Calculated properties

an In vacancy near the interface of pseudomorphic In0.5Ga0.5As on InP(001), 2.2 Å into the In0.5Ga0.5As from interface 1, at a site bonded to 4 As; HSE06 hybrid DFT (remark: one site in one model; this method missed its lab check); isotropic HFCC (75As) of the atom with the largest spin population, charge state -2: 223.3 MHz
corundum (aluminium oxide), Mn_Al, charge +1, spin 3/2, about C3 symmetry, nucleus: O with 1 Mn at 1.87 Å and 3 Al at 1.88 to 2.02 Å, 1.87 Å from the atom with the most spin, mean of 3 alike; HSE06 hybrid DFT; smallest-magnitude principal value of the ¹⁷O hyperfine tensor: -2.32 MHz; intermediate-magnitude principal value of the ¹⁷O hyperfine tensor: -4.85 MHz; principal component of A(¹⁷O) with the largest absolute value: 7.52 MHz; core correction A1c to the ¹⁷O Fermi-contact hyperfine coupling: 0.55 MHz
bare Cu(111) surface, band of the symmetric Cu-C stretch of C bonded to three Cu and O (mixed with the motion of the slab's own bonds; skeletal bend at Cu bonded to C and 9 Cu; one mode per cell) at the reacting site after the step Mo(CO)6 → Mo(CO)5* + CO*, computational cell 0.9 nm² in area; DFT (PBEsol) (remark: such values missed their lab check in r2SCAN+rVV10; the product may have lower forms); harmonic normal-mode frequency: 343 cm^-1
cleavage of the Si-N bond in Si(OH)F2-NHSiH3 (Si3N4 cluster model) by aqueous HF in the presence of HCl, 3 additional explicit water molecules, 1 M preassociated etchant, associative pathway; ωB97M-V/C-PCM//B3LYP-D4 (remark: this method missed its lab check; no saddle was found, so a constrained structure stands in for it); free energy of the second transition state (Si–N bond breaking) relative to the isolated reactants at 25 °C: -8.6 kJ/mol
nickel monoaluminide [Pm-3m, No. 221], vacancy-assisted Bi migration, substitutional on the Al site, paired with V_Al; optB86b-vdW on r²SCAN geometries (remark: the same calculation in r2SCAN missed its lab check; an upper bound); Ea for diffusion at constant cv: 1.34 eV
loss of one O atom from adsorbed CH3CCHC(CH3)O to the surface, forming CH3CCHCCH3* and O*, on Al-terminated Ni2Al3(10-11); r²SCAN+rVV10//rev-vdW-DF2 (remark: the same calculation in rev-vdW-DF2 missed its lab check); activation energy from the adsorbed reactant: 0.39 eV
CoSi2 [Fm-3m], randomly placed interstitial C atoms, 2.9 per 100 lattice sites, begun near sites of Co, with those atoms pushed between the sites instead; DFT (PBEsol); typical C–C nearest-neighbor distance: 5.19 angstrom; typical distance d(C–Co) to the closest Co atom: 3.19 angstrom; typical distance d(C–Si) to the closest Si atom: 1.95 angstrom; typical Co–Co nearest-neighbor distance: 3.63 angstrom; typical distance d(Co–Si) to the closest Si atom: 2.24 angstrom; typical Si–Si nearest-neighbor distance: 2.58 angstrom
clean Ge(100)-p(2×2) with buckled dimers, Si atom (in Cl5Si2; bonded to 2 Cl and Si, and to Ge of the surface) of reacted Si2Cl6 (split into Cl5Si2 (on Ge) and Cl (on Ge)), adsorption density 0.78 nm⁻²; r²SCAN+rVV10 (remark: other products may be lower); distance from Si to its nearest bonded Cl neighbour: 2.05 angstrom; largest bond length d(Si–Cl): 2.07 angstrom; Si–Si bond length: 2.35 angstrom; r(Si_ads–Ge_surf): 2.36 angstrom; height above the topmost non-hydrogen atom of the adsorbate-free surface: 1.7 angstrom
amorphous In-Ga oxide (In:Ga = 1:5), O atom (bonded to 3 Ga; 3.58 Å from the defect) at an O vacancy holding one H (charge +1; as H on metal; the missing O was bonded to 3 Ga; nearest metals Ga at 1.9 Å, Ga at 2.2 Å, Ga at 2.5 Å, Ga at 3.4 Å and Ga at 3.4 Å); LAK on r²SCAN geometries (remark: such values missed their lab check; a learned potential made the glass; includes a lasting rearrangement of the glass); ¹⁷O quadrupolar coupling constant C_Q: 4.10 MHz
reaction Al(N(CH3)2)3* → Al(N(CH3)2)2* + N(CH3)2* on Al-terminated RuAl(100) precovered with 1.9 PF3 per nm², slab area 1.61 × 10⁻¹⁴ cm² per cell; RPBE//rev-vdW-DF2 (remark: only an estimate, as no saddle converged; a reactant or product has no intact minimum); transition-state energy relative to the gas-phase reactant: -0.20 eV; TS energy shift, covered minus clean surface, gas-referenced: 0.31 eV
borophosphosilicate glass with three B and two P to 14 Si (modelled as Si28B6P4O75), reaction B-O + HBr → B-Br + H-O of one molecule with one B-O bond, at one 1.37 Å bond picked for a low transition state, with the attacked B bonded to 3 O, and the leaving O to 1 B and 1 Si at an angle of 118° to the bond; PBE0-D3(BJ) on r²SCAN+rVV10 geometries (remark: barely checked against measurements; the glass is a bond-switching model; probably about 0.2 eV too low, to judge by coupled cluster on molecules; the attacked bond doesn't fully break); energy of the transition state with respect to the separated reactants (free molecule and glass): 0.69 eV; activation energy Ea from the lowest-energy pre-reaction state at the bond: 1.10 eV
oxidation of the Si–H bond in the silicon cluster model SiH(SiH3)2–H by HO2⁻ in aqueous solution, explicit solvation by 4 extra waters, 1 molar etchant, oxidation in more than one elementary step; LC-ωPBE-D3(BJ)/SMD//B3LYP-D4 (remark: this method missed its lab check); ΔG of the reactant complex vs. separated reactants (25 °C): 16.6 kJ/mol; Gibbs energy of activation Δ‡G for TS1 measured from the isolated reactants (formation of the Si-O bond, 25 °C): 40.0 kJ/mol; ΔG of the adduct intermediate with respect to the separate reactants at 25 °C: 32.6 kJ/mol; Gibbs free energy of TS2 (H–O bond formation, Si–H and O–O bond cleavage) relative to the separated reactants at 25 °C: 105.8 kJ/mol; free energy of the product complex with respect to the isolated reactants at 25 °C: -408.4 kJ/mol
a-InGaO (In:Ga = 2:1), In atom (bonded to 5 O and 1 H; to 6 O without the defect; 1.92 Å from the defect) at an O vacancy holding one H (charge -1; as H on metal; the missing O was bonded to 2 In and 1 Ga; nearest metals In at 1.9 Å, In at 2.0 Å, Ga at 2.8 Å, In at 3.4 Å and In at 3.4 Å); LAK on r²SCAN geometries (remark: such values missed their lab check, which had only other elements; a learned potential made the glass; it may ionize in a larger cell; metals trap two of the electrons, and in HSE06 such forms are almost never as stable as charge +1; includes a lasting rearrangement of the glass); indium-115 quadrupolar coupling C_Q: -174 MHz
gas-phase dissociative electron attachment e⁻ + La(NH2)(NEtMe)2 → La(NH2)(NEtMe) + NEtMe⁻; PBE0-D3(BJ)//ωB97X-D3(BJ) (remark: not checked against measurements); thermodynamic threshold (T = 0 K): 2.80 eV
aluminium nitride, C_Al, charge +2, Cs symmetry, local vibrational mode: the 2nd highest of 3; RPBE at r²SCAN's lattice; mode frequency (harmonic): 1090 cm^-1
monoclinic zirconium oxide [P21/c, No. 14], H_i-Sc_Zr associate, charge -1, spin 1/2, about C1 symmetry, nucleus: Zr with 7 O at 2.09 to 2.26 Å, 3.35 Å from the atom with the most spin; HSE06 hybrid DFT (remark: hardly checked against measurements for such a metal; this charge is never the stable one; much of the isotropic part may be the PAW potential's error; the isotropic part is numerically unsure by about 3 MHz; the orbital term is left out, and may be large; the isotropic part lacks core polarization); a_iso(⁹¹Zr): 26.3 MHz
C-type scandium(III) oxide, Ag_i; G0W0@r²SCAN + r²SCAN relaxation energies (remark: a lower state may be missing; the guest may have taken a host atom's site; less sure for a partly filled d or f shell; the host's gap may be too narrow; not converged with the cell's size; not checked against measurements); (-/+) transition level above the valence band: 5.06 eV
GaN(000-1) surface with hydrogen adatoms, neutral S atom on N's site, fractional H surface coverage 0.75, slab supercell with 1.05 nm² surface area per side; rev-vdW-DF2//r²SCAN+rVV10 (remark: r2SCAN+rVV10 missed its lab check; its electronic state is in doubt; the polar slab has an unscreened field); segregation energy from the fifth atomic layer to a threefold top-layer site (negative if favourable): -1.66 eV; third-atomic-layer segregation energy referenced to the fifth atomic layer (negative if exothermic): -0.24 eV
α-quartz silicon(IV) oxide, F_i, spin magnetic moments of 0 and 1 μB in charge states +1 and 0, respectively, metastable in charge state 0; HISS (remark: the same atoms are lower as another defect; a lower electronic state was found; such values missed their lab check); luminescence band width at 0 K for capture of an electron by the defect with charge +1: 1.66 eV
MoOCl4* dissociation into MoOCl3* and Cl* on Si-terminated Mo3Si(110) with 14.8 preadsorbed O atoms per nm², slab area 1.35 × 10⁻¹⁴ cm² per cell; harmonic transition-state theory on RPBE//rev-vdW-DF2 (remark: the layer has a lower arrangement that the search missed; the surface itself rearranges; the layer rearranges into a higher form than its reference, and a lower one may exist; any barrier to entering the layer is left out; may be too fast, as any rise to the separated fragments isn't counted); common logarithm of the reaction probability per surface collision from the gas phase at 300 °C, layer blocking not included: -21.6
SiH2Cl2* → SiHCl2* + H* on CoSi(100) (Co/Si-terminated) with 1.3 nm⁻² of preadsorbed N,N'-diisopropylacetamidinate, 1.56 nm² cell, iPr-amd: N,N'-diisopropylacetamidinate; r²SCAN+rVV10//rev-vdW-DF2 (remark: the same calculation in rev-vdW-DF2 missed its lab check on clean surfaces' barriers; the slab's lower magnetic state isn't used); reverse activation barrier from the separately adsorbed products: 0.59 eV; transition-state energy relative to the gas-phase reactant: -1.74 eV
a-InGaO (In:Ga = 1:2), O atom (bonded to 2 In and 1 Ga; 3.06 Å from the defect) at an O vacancy (charge 0; the missing O was bonded to 3 Ga; nearest metals Ga at 1.6 Å, Ga at 1.7 Å, Ga at 2.3 Å, Ga at 2.9 Å and Ga at 3.1 Å); r2SCAN meta-GGA (remark: not checked against measurements; a learned potential made the glass; with the core hole its sign may differ); initial-state O 1s core-level shift (CLS) from the mean O binding energy in the defect-free film: -0.15 eV; initial-state O 1s core-level binding energy shift relative to the same atom in the defect-free structure: -0.14 eV
gas-phase ion-pair formation e⁻ + B(NMe2) → B⁻ + NMe2⁺ (rearranged) + e⁻; ωB97M-V//ωB97X-D3(BJ) (remark: not checked against measurements); thermodynamic threshold (T = 0 K): 10.69 eV
gaseous SiH2(OMe), name: dihydrido(methoxo)silicon; binary-encounter-Bethe (BEB) theory on G0W0 levels//ωB97X-D3(BJ) (remark: not checked against measurements); ⟨σ_ion v⟩ for Maxwellian electrons at kT_e = 2 eV: 3.1e-16 m³/s; ⟨σ_ion v⟩ for Maxwellian electrons at kT_e = 3 eV: 2.1e-15 m³/s; ⟨σ_ion v⟩ for Maxwellian electrons at kT_e = 5 eV: 1.3e-14 m³/s; ⟨σ_ion v⟩ for Maxwellian electrons at kT_e = 10 eV: 6.3e-14 m³/s
an intermediate of the gas-phase protolysis Ru(CH2CHCH2)2(cod) + HCl → Ru(CH2CHCH2)(cod)Cl + CH3CHCH2, singlet, whose only reacting bonds are the old Ru-C and the new H-C; cod: 1,5-cyclooctadiene; ωB97X-D3(BJ); H–C separation for the bond created by the reaction: 1.21 angstrom; MBO of the H–C bond that forms in the reaction: 0.62
amorphous In-Ga-Zn oxide (In:Ga:Zn = 2:1:2), O atom (bonded to 3 In; 1.49 Å from the defect) at interstitial H (charge -1; as a hydroxyl; nearest metals In at 2.6 Å, In at 2.7 Å, Ga at 2.7 Å, In at 2.8 Å and In at 3.0 Å); r2SCAN meta-GGA (remark: not checked against measurements; a learned potential made the glass; it may ionize in a larger cell; metals trap two of the electrons, and in HSE06 such forms are almost never as stable as charge +1; includes a lasting rearrangement of the glass; without the cell's charged background, about 0.2 eV higher per unit of positive charge; with the core hole its sign may differ); initial-state O 1s core-level shift (CLS) from the mean O binding energy in the defect-free film: 0.27 eV; initial-state O 1s core-level binding energy shift relative to the same atom in the defect-free structure: 0.60 eV
a-InZnO (In:Zn = 1:2), Zn atom (bonded to 4 O; 2.81 Å from the defect) at an O vacancy holding one H (charge -1; as H on metal; the missing O was bonded to 3 Zn; nearest metals Zn at 1.7 Å, Zn at 1.7 Å, Zn at 2.8 Å, Zn at 3.1 Å and In at 3.1 Å); r2SCAN meta-GGA (remark: such values missed their lab check; a learned potential made the glass; it may ionize in a larger cell; metals trap two of the electrons, and in HSE06 such forms are almost never as stable as charge +1; includes a lasting rearrangement of the glass); ⁶⁷Zn quadrupole coupling constant (C_Q): 35.7 MHz; EFG asymmetry parameter η: 0.67
a-GaZnO (Ga:Zn = 1:1), O atom (of a hydroxyl; neighbours Ga at 1.88 Å (which has 4 O), Ga at 1.90 Å (4 O); H at 1.003 Å; 1.0 Å from the defect) at interstitial H (charge +1; as a hydroxyl; nearest metals Ga at 2.4 Å, Ga at 2.5 Å, Zn at 2.8 Å, Zn at 2.8 Å and Ga at 3.0 Å), broadened by 1 eV, energy scale aligned to the experimental peak of ZnO; LAK with a full core hole on r²SCAN geometries (remark: not checked against measurements; a learned potential made the glass); O K-edge peak absorption cross section (single peak): 1.44 Mb
bilayer of GaSe-type Ga2SeTe (Se-Ga-Ga-Te from the bottom) on GaSe-type Ga2SeTe (Te-Ga-Ga-Se from the bottom) midway between AbbA BaaB and AbbA CbbC stacking, stacking sequence read from the bottom up, capital letters denote anions; optB86b-vdW (remark: not checked against measurements; sensitive to the choice of valence shells); ΔE relative to AbbA BaaB stacking: 12.67 meV per unit cell; interlayer gap Δz between the interfacial atomic planes: 3.272 angstrom
near-interface H interstitial in GeO2/Ge(001), Δz = 7.7 Å into Ge from interface 2, 2 Ge bonded in the +1 state, 1 Ge in the -1 state; HSE06 hybrid DFT (remark: one site in one model; its depth differs with its charge; this method missed its lab check; includes rebonding); ΔQ (+1/-1): 8.4 amu^½ Å
Si-O bond scission in Si(CH3)(OH)2-OSi(OH)3 (low-k OSG cluster model) by aqueous HF in the presence of HCl, 3 additional explicit water molecules, 1 M preassociated etchant, associative pathway; LC-ωPBE-D3(BJ)/SMD//B3LYP-D4 (remark: this method missed its lab check; in ωB97M-V/SMD it lies below a neighboring minimum, so is no barrier from that side); TS3 free energy vs. free reactants (H transfer with Si-O bond rupture, 25 °C): 39.8 kJ/mol
elemental silicon, Sn_Si-S_Si associate, charge +1, spin 1/2, about C3v symmetry, nucleus: Si with 3 Si at 2.34 to 2.35 Å and 1 S at 2.41 Å, with the most spin, mean of 3 alike; HSE06 hybrid DFT (remark: probably depends on the cell's size); local spin population from Voronoi analysis: 0.119 electrons; net s-electron spin within the atom's projector augmented-wave sphere: 0.004 electrons; p-orbital spin population in the atom's PAW sphere: 0.040 electrons; Nd↑ − Nd↓ in the atom's PAW sphere: 0.001 electrons